Relaxed structures from a DFT study of Sn on Mg's site in Mg3CdTe4 (P-43m)

They can include metastable forms and reference structures, such as a clean host or a free molecule. Learned potentials proposed many of the starting structures, and made any amorphous part.

A periodic cell (Cd6Mg17SnTe24, charge +2), relaxed in r2SCAN+rVV10:
48
Lattice="6.4584 -6.4584 6.4584 6.4584 -6.4584 -6.4584 6.4584 12.9167 0" pbc="T T T"
Te 8.079 -4.85 -4.842
Te 8.086 1.669 -4.794
Te 11.296 4.784 -4.798
Mg 9.751 0.041 -3.315
Mg 9.645 6.415 -3.312
Sn 6.467 -3.229 -3.233
Mg 12.929 3.169 -3.226
Mg 9.719 -6.501 -3.147
Te 4.843 -4.839 -1.625
Te 11.307 -4.837 -1.628
Te 8.091 -1.618 -1.626
Te 14.566 -1.647 -1.633
Te 11.278 1.604 -1.626
Te 4.811 1.665 -1.629
Te 8.106 4.847 -1.635
Te 14.568 4.778 -1.623
Cd 13.038 -6.4 -0.046
Mg 9.743 -3.294 0.038
Mg 3.177 -3.174 0.035
Mg 16.148 -3.233 -0.003
Cd 19.267 -0.067 -0.047
Cd 12.938 -0.017 -0.015
Cd 6.387 0.062 0.045
Mg 16.119 3.135 -0.011
Mg 9.684 3.225 -0.03
Mg 3.268 3.316 -0.021
Cd 12.986 6.38 0.045
Cd 6.455 6.468 -0.02
Te 11.302 -8.07 1.622
Te 8.1 -4.837 1.632
Te 4.808 -1.625 1.637
Te 11.27 -1.621 1.61
Te 8.111 1.62 1.609
Te 4.866 4.808 1.642
Te 11.255 4.832 1.609
Te 8.112 8.073 1.615
Te 14.521 1.642 1.652
Mg 6.459 -3.228 3.222
Mg 12.906 -3.177 3.231
Mg 9.703 0.008 3.22
Mg 6.502 3.215 3.226
Mg 12.867 3.233 3.224
Mg 9.676 6.445 3.228
Mg 9.646 -6.423 3.306
Te 4.826 -4.819 4.798
Te 8.101 -1.642 4.795
Te 11.268 1.632 4.826
Te 14.529 4.822 4.823

A periodic cell (Cd6Mg17SnTe24), relaxed in r2SCAN+rVV10:
48
Lattice="6.4584 -6.4584 6.4584 6.4584 -6.4584 -6.4584 6.4584 12.9167 0" pbc="T T T"
Te 8.211 -4.95 -5.003
Te 8.101 1.627 -4.858
Te 11.26 4.83 -4.858
Te 11.258 -1.628 -4.844
Mg 9.708 -6.478 -3.244
Sn 6.446 -3.256 -3.209
Mg 12.888 -3.184 -3.232
Mg 9.721 0.046 -3.242
Mg 6.478 3.194 -3.242
Mg 12.866 3.253 -3.232
Mg 9.628 6.399 -3.244
Te 11.255 -4.786 -1.667
Te 4.837 1.6 -1.684
Te 14.517 4.84 -1.675
Te 14.54 -1.63 -1.638
Te 11.277 1.667 -1.613
Te 8.067 4.775 -1.62
Te 8.233 -1.493 -1.496
Te 11.099 7.927 -1.477
Cd 12.932 -6.414 -0.084
Mg 3.279 3.232 -0.074
Mg 16.097 3.218 -0.069
Mg 16.142 -3.233 -0.029
Cd 6.436 0.038 0.044
Cd 12.904 -0.003 -0.011
Mg 9.664 3.218 0.03
Cd 6.461 6.448 -0.005
Cd 12.902 6.39 0.05
Mg 9.721 -3.231 0.051
Mg 9.621 9.677 0.06
Te 11.173 -7.986 1.469
Te 8.067 -4.826 1.62
Te 4.827 -1.66 1.63
Te 14.561 1.62 1.611
Te 11.314 -1.636 1.663
Te 8.067 1.659 1.68
Te 11.264 4.776 1.682
Te 8.036 8.085 1.678
Mg 9.648 -6.462 3.206
Mg 6.456 -3.239 3.219
Mg 9.684 -0.004 3.213
Mg 12.914 3.165 3.22
Mg 9.673 6.456 3.224
Te 8.097 -1.642 4.795
Te 11.275 1.609 4.824
Te 14.56 4.762 4.777
Te 11.275 8.088 4.801
Cd 12.904 6.398 6.374

A periodic cell (Cd6Mg17SnTe24, charge -2), relaxed in r2SCAN+rVV10:
48
Lattice="6.4584 -6.4584 6.4584 6.4584 -6.4584 -6.4584 6.4584 12.9167 0" pbc="T T T"
Te 8.076 -4.835 -4.878
Te 11.306 4.802 -4.87
Te 11.327 -1.618 -4.815
Te 8.146 1.593 -4.838
Mg 12.959 3.267 -3.253
Mg 9.684 6.375 -3.25
Mg 9.666 -6.342 -3.245
Mg 9.804 0.023 -3.184
Mg 6.545 3.187 -3.206
Sn 6.241 -2.774 -2.78
Te 8.098 -8.054 -1.67
Te 11.299 -4.707 -1.674
Te 4.786 1.786 -1.651
Te 14.59 -1.617 -1.617
Te 11.373 1.726 -1.611
Te 8.157 4.753 -1.598
Te 11.14 7.838 -1.46
Te 8.447 -1.189 -1.201
Cd 5.413 -0.903 -0.882
Cd 12.949 -6.388 -0.142
Mg 16.152 3.213 -0.107
Mg 16.175 -3.262 -0.02
Mg 3.333 -3.184 0.031
Cd 0.107 -0.038 -0.027
Cd 12.922 0.003 0.001
Cd 6.507 6.422 -0.018
Mg 9.763 -3.177 0.054
Mg 9.643 3.101 0.12
Mg 3.209 3.236 0.058
Cd 12.954 6.372 0.086
Te 11.141 -7.911 1.362
Te 8.104 -4.811 1.633
Te 7.957 1.536 1.576
Te 14.611 1.628 1.617
Te 8.104 8.097 1.625
Te 11.398 -1.622 1.719
Te 11.281 4.746 1.689
Te 4.8 -1.636 1.829
Mg 9.646 0.06 3.129
Mg 6.573 3.233 3.176
Mg 12.941 3.167 3.24
Mg 9.706 6.459 3.21
Mg 9.759 -6.439 3.254
Mg 6.507 -3.231 3.262
Te 8.158 -1.613 4.809
Te 11.302 1.582 4.814
Te 14.579 4.764 4.781
Te 11.328 8.037 4.811

A periodic cell (Cd6Mg17SnTe24, charge -1, atomic moments summing to 0.4 μB), relaxed in r2SCAN+rVV10:
48
Lattice="6.4584 -6.4584 6.4584 6.4584 -6.4584 -6.4584 6.4584 12.9167 0" pbc="T T T"
Te 11.284 4.79 -4.926
Te 7.902 -4.654 -4.689
Mg 9.602 -6.358 -3.357
Mg 9.76 0.055 -3.29
Mg 12.917 3.234 -3.315
Mg 9.633 6.306 -3.3
Mg 6.426 3.147 -3.222
Sn 5.765 -2.6 -2.589
Te 14.563 4.807 -1.757
Te 11.267 -4.787 -1.729
Te 14.562 -1.623 -1.678
Te 11.337 1.67 -1.662
Te 4.775 1.605 -1.62
Te 8.066 4.712 -1.645
Te 8.389 -1.457 -1.467
Te 11.112 7.706 -1.473
Cd 12.968 -6.429 -0.189
Mg 16.113 3.156 -0.154
Mg 16.136 -3.259 -0.063
Mg 3.316 -3.229 -0.098
Cd 6.46 -0.02 -0.022
Cd 12.931 -0.002 -0.027
Mg 9.698 3.179 0.004
Cd 13.022 6.319 0.042
Cd 6.513 6.438 -0.024
Mg 9.747 -3.291 0.051
Cd 0.114 0.068 0.055
Mg 3.138 3.136 0.063
Te 11.103 -7.925 1.27
Te 14.532 -4.846 1.581
Te 11.344 -1.653 1.64
Te 4.802 -1.614 1.63
Te 14.579 1.618 1.613
Te 4.812 4.83 1.56
Te 8.119 8.102 1.589
Te 8.086 -4.848 1.653
Te 8.078 1.644 1.656
Te 11.308 4.731 1.653
Mg 9.721 -6.55 3.222
Mg 6.425 -3.231 3.196
Mg 9.693 -0.029 3.178
Mg 6.439 3.284 3.186
Mg 9.709 6.441 3.156
Mg 12.933 3.169 3.253
Te 8.138 -1.691 4.76
Te 11.284 1.571 4.807
Te 14.527 4.802 4.822
Te 11.315 8.019 4.77

A periodic cell (Cd6Mg17SnTe24, charge +1, atomic moments summing to 0.6 μB), relaxed in r2SCAN+rVV10:
48
Lattice="6.4584 -6.4584 6.4584 6.4584 -6.4584 -6.4584 6.4584 12.9167 0" pbc="T T T"
Te 8.154 -4.908 -4.909
Te 11.301 -1.637 -4.825
Te 8.099 1.645 -4.811
Te 11.291 4.801 -4.816
Mg 9.755 0.047 -3.268
Mg 9.657 6.415 -3.27
Mg 9.729 -6.491 -3.19
Sn 6.486 -3.21 -3.218
Mg 6.468 3.239 -3.222
Mg 12.93 3.207 -3.233
Te 11.298 -4.811 -1.644
Te 14.572 -1.638 -1.63
Te 4.827 1.637 -1.641
Te 11.306 1.636 -1.617
Te 8.1 4.817 -1.626
Te 14.567 4.802 -1.642
Te 11.236 8.014 -1.565
Te 8.191 -1.54 -1.538
Cd 12.991 -6.411 -0.05
Mg 16.151 -3.236 -0.002
Cd 12.942 -0.013 -0.006
Mg 9.693 3.223 -0.008
Mg 16.127 3.174 -0.02
Mg 3.268 3.271 -0.027
Cd 12.963 6.387 0.039
Cd 6.461 6.459 -0.016
Mg 9.65 9.71 0.03
Mg 9.752 -3.264 0.051
Cd 6.426 0.059 0.052
Te 11.231 -8.008 1.555
Te 8.091 -4.823 1.627
Te 4.828 -1.641 1.629
Te 11.305 -1.625 1.644
Te 8.106 1.649 1.647
Te 14.551 1.633 1.645
Te 11.273 4.813 1.637
Te 8.097 8.076 1.631
Mg 6.462 -3.23 3.224
Mg 9.698 0.001 3.221
Mg 6.48 3.25 3.233
Mg 12.891 3.207 3.225
Mg 9.687 6.452 3.225
Mg 9.647 -6.43 3.267
Te 4.831 -4.824 4.806
Te 8.104 -1.643 4.803
Te 11.273 1.624 4.828
Te 14.546 4.796 4.804
Cd 12.862 6.396 6.406

A periodic cell (Cd6Mg17SnTe24), relaxed in r2SCAN+rVV10:
48
Lattice="6.4584 -6.4584 6.4584 6.4584 -6.4584 -6.4584 6.4584 12.9167 0" pbc="T T T"
Te 8.138 -4.891 -4.983
Te 11.281 4.811 -4.864
Mg 9.76 -6.513 -3.335
Mg 9.692 0.053 -3.338
Mg 9.657 6.453 -3.338
Mg 6.477 3.228 -3.227
Mg 12.923 3.251 -3.236
Sn 7.542 -4.313 -2.171
Te 11.236 -11.229 -1.665
Te 11.255 -4.808 -1.652
Te 14.522 -1.612 -1.651
Te 4.76 1.657 -1.711
Te 11.258 1.658 -1.676
Te 8.103 4.856 -1.665
Te 8.095 -8.056 -1.65
Te 8.127 -1.49 -1.619
Te 11.176 8.043 -1.622
Mg 3.217 3.306 -0.076
Mg 3.186 -3.165 -0.031
Mg 16.108 -3.221 -0.024
Mg 9.745 -3.111 0.033
Cd 12.904 0.048 -0.031
Cd 6.362 0.071 -0.034
Mg 9.659 3.233 -0.031
Cd 6.454 6.473 -0.027
Mg 9.766 -9.553 0.052
Cd 12.752 -6.537 0.068
Cd 12.792 6.36 0.072
Te 8.108 -4.842 1.567
Te 14.494 -4.817 1.57
Te 4.889 -1.699 1.589
Te 8.058 1.647 1.598
Te 14.555 1.683 1.568
Te 4.827 4.826 1.602
Te 8.079 8.124 1.599
Te 11.324 -1.568 1.676
Te 11.213 4.757 1.707
Te 11.449 -8.272 1.782
Mg 9.774 -6.537 3.07
Mg 6.52 -3.273 3.224
Mg 9.65 0.034 3.217
Mg 6.446 3.235 3.218
Mg 12.937 3.193 3.242
Mg 9.648 6.497 3.224
Te 8.093 -8.047 4.753
Te 8.039 -1.57 4.803
Te 11.261 1.642 4.821
Cd 12.835 6.439 6.353

A periodic cell (Cd6Mg17SnTe24, charge -1, atomic moments summing to 0.4 μB), relaxed in r2SCAN+rVV10:
48
Lattice="6.4584 -6.4584 6.4584 6.4584 -6.4584 -6.4584 6.4584 12.9167 0" pbc="T T T"
Te 11.306 4.814 -4.906
Te 8.121 1.59 -4.848
Te 7.907 -4.639 -4.692
Mg 9.599 -6.306 -3.308
Mg 9.876 0.071 -3.306
Mg 12.938 3.284 -3.269
Mg 9.674 6.37 -3.292
Mg 6.513 3.156 -3.183
Sn 5.962 -2.532 -2.539
Te 8.108 -8.054 -1.702
Te 11.325 -4.81 -1.689
Te 14.568 -1.669 -1.669
Te 1.654 -1.643 -1.636
Te 4.773 1.651 -1.647
Te 11.384 1.697 -1.631
Te 8.155 4.734 -1.63
Te 11.119 7.848 -1.483
Te 8.615 -1.45 -1.437
Cd 6.328 -0.265 -0.243
Cd 12.977 -6.467 -0.122
Mg 16.116 3.191 -0.108
Cd 6.508 6.414 -0.066
Mg 16.165 -3.265 -0.034
Cd 12.94 -0.036 -0.028
Cd 0.134 0.071 0.049
Cd 12.939 6.355 0.04
Mg 9.694 9.674 0.02
Mg 9.845 -3.316 0.112
Mg 3.16 3.149 0.075
Mg 9.675 3.114 0.052
Te 11.108 -7.929 1.378
Te 8.027 -4.791 1.623
Te 7.997 1.507 1.556
Te 14.571 1.621 1.612
Te 4.873 4.796 1.562
Te 8.063 8.068 1.632
Te 11.402 -1.656 1.707
Te 4.748 -1.61 1.692
Te 11.274 4.736 1.667
Mg 9.656 -6.436 3.195
Mg 6.405 -3.203 3.239
Mg 9.669 -0.02 3.155
Mg 6.503 3.202 3.156
Mg 9.693 6.439 3.197
Mg 12.944 3.193 3.253
Te 8.148 -1.686 4.786
Te 11.285 1.579 4.791
Te 11.299 8.033 4.804

A periodic cell (Cd12Mg35SnTe48, charge +2), relaxed in r2SCAN+rVV10:
96
Lattice="6.4584 12.9167 6.4584 6.4584 6.4584 -12.9167 -6.4584 12.9167 -6.4584" pbc="T T T"
Te 1.61 20.992 -17.753
Mg 3.282 19.326 -16.072
Te 1.634 17.716 -14.558
Te 4.81 27.451 -14.544
Mg 3.243 16.145 -12.899
Mg 3.284 22.526 -12.867
Cd 0.101 19.302 -12.833
Te 4.85 11.301 -11.306
Te 1.644 14.535 -11.286
Te 8.097 14.579 -11.269
Te -1.642 17.738 -11.289
Te 4.821 17.755 -11.286
Te 1.635 21.02 -11.252
Te 4.817 24.207 -11.298
Sn 6.463 9.694 -9.69
Mg 0.004 16.138 -9.68
Mg 6.462 16.19 -9.686
Mg 3.241 19.368 -9.663
Mg 6.459 22.602 -9.689
Mg 3.228 25.817 -9.671
Mg 6.46 29.024 -9.69
Mg 3.185 12.961 -9.614
Mg 0.001 22.606 -9.643
Te 4.855 8.079 -8.084
Te 1.622 11.275 -8.1
Te 8.073 11.298 -8.072
Te -1.648 14.539 -8.086
Te 4.824 14.58 -8.105
Te 1.627 17.736 -8.094
Te 8.1 17.756 -8.087
Te 4.823 21.022 -8.095
Te 1.636 24.199 -8.08
Te 8.102 24.209 -8.079
Te 4.818 27.465 -8.095
Mg 9.676 16.144 -6.474
Mg -3.177 16.213 -6.502
Cd 12.816 19.299 -6.545
Cd 0.02 19.392 -6.461
Cd 6.44 19.375 -6.47
Mg 9.636 22.53 -6.506
Mg 3.222 22.596 -6.453
Cd 6.438 25.829 -6.456
Mg 3.224 29.048 -6.464
Mg 3.186 9.76 -6.414
Cd 0.013 12.933 -6.447
Cd 6.361 13.003 -6.377
Mg 3.228 16.172 -6.446
Te 1.647 8.084 -4.841
Te -1.643 11.294 -4.836
Te 4.829 11.273 -4.803
Te 1.655 14.549 -4.829
Te 8.111 14.546 -4.821
Te -1.615 17.731 -4.824
Te 4.837 17.744 -4.819
Te 11.285 17.717 -4.819
Te 1.633 21.011 -4.809
Te 8.079 21.017 -4.819
Te 4.817 24.195 -4.826
Mg 9.639 19.331 -3.307
Mg -3.175 19.416 -3.306
Mg 3.242 6.469 -3.227
Mg 0.011 9.693 -3.239
Mg 3.229 12.927 -3.21
Mg 0.034 16.143 -3.233
Mg 6.464 16.154 -3.228
Mg 3.228 19.368 -3.234
Mg -0.01 22.598 -3.232
Mg 6.429 22.602 -3.232
Mg 3.225 25.828 -3.245
Te 1.634 4.813 -1.653
Te -1.644 8.093 -1.643
Te 4.815 8.089 -1.623
Te 1.633 11.279 -1.64
Te -1.618 14.556 -1.644
Te 4.837 14.558 -1.642
Te 1.642 17.735 -1.639
Te 8.113 17.758 -1.63
Te 4.816 21.008 -1.641
Te 1.642 24.198 -1.627
Cd 0.103 6.549 -0.08
Mg 3.243 9.711 -0.004
Cd 0.022 12.915 0.01
Cd 6.452 12.918 -0.003
Mg 3.233 16.139 -0.012
Cd 0.022 19.369 -0.008
Cd 6.441 19.376 -0.01
Mg 3.232 22.588 -0.001
Te 4.83 11.284 1.64
Te 8.097 14.547 1.63
Te 1.636 14.564 1.633
Te 4.822 17.738 1.623
Te 1.644 21.004 1.635
Mg 3.217 12.911 3.205
Mg 6.459 16.144 3.188
Mg 3.232 19.36 3.213
Te 4.82 14.563 4.795

A periodic cell (Cd12Mg35SnTe48), relaxed in r2SCAN+rVV10:
96
Lattice="6.4584 12.9167 6.4584 6.4584 6.4584 -12.9167 -6.4584 12.9167 -6.4584" pbc="T T T"
Mg 0.004 16.156 -16.146
Te 1.637 17.757 -14.555
Cd 0.002 12.925 -12.925
Mg 3.228 16.153 -12.925
Cd 0.006 19.326 -12.865
Mg 3.28 22.602 -12.87
Te 4.703 11.416 -11.43
Te 1.627 14.573 -11.298
Te 4.826 17.735 -11.285
Te 1.642 21.006 -11.284
Te 4.858 24.213 -11.255
Te -1.643 17.704 -11.248
Sn 6.458 9.659 -9.657
Mg 3.198 12.949 -9.695
Mg 0.018 16.142 -9.689
Mg 6.459 16.136 -9.693
Mg 3.234 19.368 -9.689
Mg 0.007 22.608 -9.696
Mg 6.463 22.593 -9.687
Mg 3.238 25.842 -9.682
Te 1.646 11.279 -8.106
Te -1.602 14.538 -8.13
Te 4.822 14.546 -8.097
Te 1.642 17.738 -8.097
Te 8.091 17.73 -8.096
Te 4.823 21.005 -8.099
Te 1.641 24.202 -8.099
Te 8.073 24.207 -8.119
Te 4.824 27.484 -8.093
Te 4.636 7.924 -7.919
Te 8.256 11.448 -7.945
Cd -0.008 6.458 -6.452
Cd 0.01 12.918 -6.471
Mg 3.228 16.141 -6.463
Mg 9.694 16.145 -6.459
Mg -3.168 16.159 -6.52
Cd 0.011 19.381 -6.472
Cd 6.455 19.368 -6.463
Mg 3.237 22.606 -6.467
Mg 9.648 22.592 -6.506
Mg 3.169 9.696 -6.402
Cd 6.45 12.969 -6.409
Te -4.669 14.42 -4.99
Te 1.601 8.082 -4.787
Te -1.601 11.262 -4.849
Te 4.822 11.285 -4.825
Te 1.635 14.552 -4.826
Te 8.103 14.588 -4.787
Te -1.628 17.747 -4.836
Te 4.817 17.735 -4.83
Te 11.284 17.748 -4.826
Te 1.65 21.004 -4.839
Te 8.098 21.002 -4.828
Te 4.836 24.196 -4.837
Mg 0.019 22.604 -3.26
Mg 3.234 6.459 -3.235
Mg -0.002 9.698 -3.224
Mg -3.184 12.879 -3.242
Mg 3.223 12.917 -3.229
Mg -0.002 16.149 -3.234
Mg 6.429 16.141 -3.218
Mg 9.628 19.315 -3.23
Mg -3.169 19.425 -3.241
Mg 3.232 19.372 -3.232
Mg 6.465 22.601 -3.237
Mg 3.242 25.827 -3.242
Te -1.65 8.122 -1.662
Te 1.657 24.169 -1.674
Te 1.641 4.823 -1.646
Te 4.829 8.097 -1.647
Te 1.637 11.282 -1.635
Te 4.807 14.541 -1.63
Te -1.641 14.553 -1.643
Te 1.633 17.741 -1.637
Te 8.051 17.703 -1.616
Te -1.594 21.047 -1.636
Te 4.831 21.006 -1.644
Cd 0.025 6.511 -0.06
Cd -0.005 25.785 -0.059
Mg 3.236 9.689 -0.01
Cd 0 12.916 -0.004
Cd 6.462 12.918 -0.006
Mg 3.223 16.146 0.001
Mg 9.682 16.141 0.007
Cd 0.011 19.385 0.001
Mg 3.24 22.6 -0.011
Te 1.647 8.094 1.629
Te 4.829 11.278 1.623
Te 1.636 14.546 1.634
Te 8.095 14.543 1.639
Te 4.816 17.736 1.637
Te 1.645 21.024 1.636
Mg 3.227 12.902 3.218
Mg 6.457 16.142 3.225
Mg 3.227 19.378 3.223
Te 4.817 14.543 4.81

A periodic cell (Cd12Mg35SnTe48, charge -2), relaxed in r2SCAN+rVV10:
96
Lattice="6.4584 12.9167 6.4584 6.4584 6.4584 -12.9167 -6.4584 12.9167 -6.4584" pbc="T T T"
Mg 3.22 12.93 -16.129
Mg -0.011 16.166 -16.129
Te 4.794 21.007 -14.552
Te 1.657 17.744 -14.55
Cd 0.003 12.949 -12.918
Mg 3.223 16.146 -12.896
Cd 0.018 19.306 -12.856
Cd 6.405 19.395 -12.898
Mg 3.282 22.652 -12.888
Cd 6.406 25.845 -12.886
Te 4.676 11.441 -11.499
Te 1.629 14.559 -11.267
Te 4.819 17.736 -11.254
Te 1.648 21.015 -11.284
Te 8.082 20.991 -11.252
Te 8.09 27.481 -11.269
Te -1.65 17.698 -11.226
Te 4.857 24.208 -11.184
Mg 3.138 25.927 -9.762
Mg 0.018 9.677 -9.679
Mg -3.202 12.915 -9.692
Mg 0.019 16.137 -9.666
Mg 6.48 16.135 -9.67
Mg 9.686 19.335 -9.677
Mg 3.218 19.373 -9.676
Mg 0.026 22.604 -9.66
Mg 3.286 12.936 -9.639
Mg 6.464 22.59 -9.649
Sn 6.202 10.098 -9.211
Te 1.619 11.286 -8.083
Te -1.62 14.553 -8.103
Te 4.758 14.714 -8.074
Te 8.119 17.708 -8.06
Te 1.612 17.768 -8.072
Te 4.827 20.984 -8.07
Te 1.667 24.209 -8.079
Te 8.079 24.204 -8.094
Te 4.804 27.472 -8.102
Te 4.61 7.823 -7.904
Te 8.416 11.712 -7.682
Cd 5.419 12.016 -7.329
Cd -0.013 12.912 -6.461
Mg 9.673 22.566 -6.507
Cd 0.015 6.476 -6.423
Mg -3.222 9.697 -6.442
Mg 3.291 9.738 -6.429
Cd -6.404 12.895 -6.44
Mg -3.254 16.083 -6.445
Mg 3.189 16.199 -6.397
Cd 6.461 19.328 -6.439
Cd -0.037 19.376 -6.443
Mg 3.238 22.601 -6.449
Mg 9.6 16.018 -6.35
Te -4.836 14.538 -4.857
Te 7.908 14.45 -4.893
Te 11.274 17.7 -4.857
Te 1.621 8.125 -4.8
Te -1.636 11.294 -4.812
Te 1.605 14.555 -4.796
Te -1.647 17.721 -4.832
Te 4.815 17.751 -4.76
Te 1.64 20.997 -4.823
Te 8.105 20.986 -4.816
Te 4.848 24.19 -4.828
Te 4.761 11.279 -4.628
Mg -3.273 12.956 -3.286
Mg 3.215 6.47 -3.24
Mg 0.001 9.721 -3.228
Mg 6.485 16.069 -3.246
Mg -0.029 16.152 -3.206
Mg 9.64 19.256 -3.24
Mg -3.149 19.388 -3.192
Mg 3.216 19.378 -3.187
Mg 0.035 22.622 -3.233
Mg 3.178 12.947 -3.149
Te -1.648 8.142 -1.66
Te 1.676 24.187 -1.659
Te 1.653 4.811 -1.647
Te 4.811 8.095 -1.63
Te 1.593 11.292 -1.576
Te 4.788 14.578 -1.582
Te 1.606 17.745 -1.598
Te 8.024 17.692 -1.6
Te 4.827 21.014 -1.617
Te -1.584 21.089 -1.62
Cd 0.031 6.503 -0.072
Mg 3.211 9.675 0.007
Cd 6.449 12.91 -0.016
Mg 9.683 16.143 0.004
Mg 3.205 16.161 0.049
Te 4.827 11.264 1.625
Te 8.09 14.536 1.641
Te 1.652 8.068 1.651
Te 4.816 17.75 1.665
Mg 6.453 16.133 3.243
Te 4.833 14.504 4.812

A periodic cell (Cd12Mg35SnTe48, charge -1, atomic moments summing to 0.4 μB), relaxed in r2SCAN+rVV10:
96
Lattice="6.4584 12.9167 6.4584 6.4584 6.4584 -12.9167 -6.4584 12.9167 -6.4584" pbc="T T T"
Te 1.473 21.189 -17.571
Mg 0.016 16.153 -16.159
Te 1.695 17.717 -14.582
Cd 0.043 12.926 -12.909
Mg 3.238 16.11 -12.925
Cd 0.075 19.243 -12.867
Mg 3.304 22.57 -12.873
Te 4.671 11.445 -11.62
Te 4.835 17.72 -11.296
Te 1.653 20.984 -11.28
Te 4.867 24.201 -11.255
Te 1.648 14.554 -11.249
Te -1.626 17.674 -11.238
Mg 3.28 12.843 -9.691
Mg -3.199 12.908 -9.682
Mg -0.002 16.102 -9.65
Mg 6.467 16.119 -9.708
Mg 3.242 19.34 -9.688
Mg 0.017 22.593 -9.691
Mg 6.466 22.573 -9.702
Mg 3.248 25.843 -9.695
Sn 5.735 10.35 -9.003
Te 1.609 11.27 -8.104
Te 4.838 14.545 -8.103
Te -1.666 14.562 -8.064
Te 1.644 17.724 -8.09
Te 8.1 17.713 -8.111
Te 4.832 20.983 -8.1
Te 1.659 24.192 -8.104
Te 8.065 24.19 -8.144
Te 4.852 27.466 -8.098
Te 4.644 7.727 -7.922
Te 8.388 11.456 -7.941
Mg 9.659 22.54 -6.573
Mg -3.21 9.701 -6.474
Mg 3.297 9.691 -6.534
Cd -0.023 12.904 -6.481
Cd 6.491 12.915 -6.464
Mg 3.239 16.122 -6.468
Mg 9.711 16.128 -6.469
Cd 6.475 19.35 -6.465
Cd 0.001 19.357 -6.463
Mg 3.248 22.596 -6.465
Mg 3.247 29.049 -6.466
Cd 0.04 6.481 -6.447
Cd -6.332 13.018 -6.369
Mg -3.323 16.067 -6.375
Te -1.628 17.717 -4.856
Te 11.328 17.723 -4.884
Te 1.649 8.137 -4.828
Te -1.667 11.32 -4.827
Te 4.851 11.273 -4.823
Te 1.634 14.534 -4.836
Te 8.108 14.583 -4.796
Te 4.819 17.73 -4.83
Te 1.648 21.005 -4.834
Te 8.116 20.984 -4.838
Te 4.846 24.193 -4.84
Mg 3.236 6.458 -3.274
Mg -0.008 9.724 -3.285
Mg -3.318 13.013 -3.321
Mg 9.641 19.233 -3.286
Mg -3.14 19.427 -3.278
Mg 3.23 12.891 -3.248
Mg -0.009 16.136 -3.24
Mg 6.43 16.117 -3.224
Mg 3.232 19.365 -3.23
Mg 0.052 22.642 -3.235
Mg 6.469 22.581 -3.249
Te 1.686 4.793 -1.682
Te -1.634 8.132 -1.713
Te 4.835 8.076 -1.655
Te 1.638 11.267 -1.65
Te -1.635 14.53 -1.658
Te -1.572 21.053 -1.661
Te 4.803 14.52 -1.636
Te 1.634 17.725 -1.642
Te 8.041 17.679 -1.62
Te 4.833 20.998 -1.643
Te 1.654 24.226 -1.625
Cd 0.063 6.5 -0.15
Mg 3.237 9.672 -0.028
Cd -0.006 12.904 -0.031
Cd 6.475 12.91 -0.011
Mg 3.233 16.138 -0.002
Cd 0.004 19.378 -0.011
Te 1.643 8.079 1.6
Te 4.839 11.258 1.603
Te 1.644 14.523 1.621
Te 8.114 14.531 1.627
Te 4.842 17.734 1.616
Te 1.654 21.011 1.616
Mg 3.248 12.883 3.21
Mg 6.465 16.128 3.218
Mg 3.237 19.361 3.206
Te 4.856 14.492 4.788

A periodic cell (Cd12Mg35SnTe48, charge +1, atomic moments summing to 0.6 μB), relaxed in r2SCAN+rVV10:
96
Lattice="6.4584 12.9167 6.4584 6.4584 6.4584 -12.9167 -6.4584 12.9167 -6.4584" pbc="T T T"
Te 1.636 17.735 -14.553
Mg 3.238 16.152 -12.908
Cd 0.054 19.322 -12.852
Mg 3.284 22.568 -12.865
Te 4.764 11.371 -11.37
Te 1.632 14.56 -11.289
Te -1.644 17.731 -11.269
Te 4.825 17.746 -11.28
Te 1.641 21.015 -11.264
Te 4.842 24.213 -11.271
Sn 6.469 9.697 -9.682
Mg 0.007 16.148 -9.681
Mg 6.463 16.166 -9.685
Mg 3.239 19.37 -9.672
Mg 0.007 22.609 -9.665
Mg 6.464 22.598 -9.683
Mg 3.235 25.831 -9.673
Mg 6.462 29.049 -9.686
Mg 3.19 12.962 -9.648
Te 1.634 11.278 -8.099
Te -1.628 14.541 -8.104
Te 4.825 14.569 -8.094
Te 1.635 17.739 -8.09
Te 8.098 17.746 -8.088
Te 4.825 21.015 -8.092
Te 1.64 24.203 -8.085
Te 8.087 24.211 -8.095
Te 4.822 27.476 -8.09
Te 4.761 8.011 -8.011
Te 8.168 11.377 -7.997
Cd 0.012 12.927 -6.455
Mg -3.177 16.184 -6.5
Mg 9.686 16.15 -6.462
Cd 0.013 19.387 -6.464
Cd 6.451 19.375 -6.462
Mg 3.23 22.602 -6.457
Mg 9.643 22.566 -6.5
Cd 6.449 25.838 -6.457
Mg 3.189 9.726 -6.413
Cd 6.41 12.988 -6.39
Mg 3.229 16.16 -6.447
Te -4.754 14.469 -4.909
Te 1.633 8.084 -4.816
Te -1.621 11.276 -4.839
Te 4.829 11.28 -4.811
Te 1.644 14.553 -4.823
Te 8.11 14.571 -4.8
Te -1.62 17.742 -4.824
Te 4.829 17.746 -4.82
Te 11.287 17.734 -4.818
Te 1.642 21.008 -4.823
Te 8.089 21.012 -4.82
Te 4.826 24.197 -4.829
Mg 9.64 19.33 -3.265
Mg -3.172 19.421 -3.265
Mg 3.236 6.464 -3.221
Mg 0.01 9.695 -3.23
Mg -3.178 12.873 -3.194
Mg 3.228 12.922 -3.219
Mg 0.017 16.148 -3.229
Mg 6.449 16.153 -3.218
Mg 3.23 19.373 -3.229
Mg 0.007 22.603 -3.244
Mg 6.447 22.604 -3.232
Mg 3.233 25.83 -3.243
Te -1.645 8.109 -1.651
Te 1.633 4.816 -1.642
Te 4.822 8.097 -1.632
Te 1.637 11.283 -1.634
Te -1.628 14.557 -1.639
Te 4.823 14.552 -1.634
Te 1.639 17.74 -1.635
Te 8.085 17.738 -1.618
Te -1.619 21.024 -1.625
Te 4.824 21.01 -1.64
Te 1.65 24.187 -1.648
Cd 0.059 6.529 -0.06
Mg 3.24 9.701 -0.003
Cd 0.01 12.917 0.006
Cd 6.458 12.921 -0.002
Mg 3.228 16.143 -0.002
Mg 9.683 16.139 0.004
Cd 0.019 19.379 0
Cd 6.445 19.379 0.004
Mg 3.236 22.595 -0.004
Te 1.644 8.109 1.643
Te 4.83 11.284 1.635
Te 8.094 14.549 1.636
Te 1.637 14.555 1.637
Te 4.819 17.737 1.632
Te 1.644 21.016 1.638
Mg 3.224 12.908 3.216
Mg 6.456 16.144 3.211
Mg 3.231 19.37 3.221
Te 4.818 14.554 4.809
Cd 6.408 12.858 6.392
